With DFT-PBE, we obtain for Al1 Ga1 In1 N3 (Cc) ([010] axis strained uniaxially by +0.8%) a maximum first-shell Ga–neighbour separation r_max of 1.985 angstrom and a mean transverse strain ε_trans of -0.205 %.